First-principles data

## Mn2CoNiSb2 (space group R3m, no. 160), under biaxial strain of +1.6% in the (11-20) plane
PW91 results
remark: doubtful: the average over energy may be far from the value at the Fermi level itself, and can even change the other way
density of states within about 0.2 eV of the Fermi energy: 0.450 states/eV per atom
spin polarization P close to the Fermi level: 69.92 %

## InGaAsSb (space group R3m, no. 160)
PET-MAD-S 1.6 (machine-learned potential) results
mean atomic volume: 28.8 Å³ per atom

## Ga2PAs (space group Pmn21)
DFT-r2SCAN results
E_form: -0.49 eV atom⁻¹

## YTaBr7Cl (space group P1, no. 1), under biaxial strain of +1.2% in the (100) plane
DFT-HSE06 results
calculated energy band gap: 2.35 eV

## SnSi5 (space group Cmc21, no. 36)
rSCAN results
calculated smallest valence-to-conduction band gap at the same k-point: 0.538 eV

## MoB2 (molybdenum diboride) (space group P63/mmc, no. 194)
PET-OMat-S (machine-learned potential) results
E_form: -0.44 eV atom⁻¹
experiment: MoB2 (hexagonal, P6/mmm): formation enthalpy = -96.2 kJ/mol (298 K)

## WMoN2 (space group P3m1), +2% biaxial strain in the (0001) plane
DFT-PBEsol results
mean atomic volume: 10.2 Å³ per atom

## TaNbC (space group P-3m1), -1.5% biaxial strain in the (11-20) plane
DFT-PBE results
out-of-plane strain normal to (11-20): 1.040 %